| Compound | Symmetry | Theory | Remark | Average volume per atom [Å3/atom] |
|---|---|---|---|---|
| trigonal Ca3As2 (calcium arsenide) | P-3m1 | r2SCAN | doubtful: it relaxed to a cell whose proportions differ from the given one's by over 8% | 28.5 |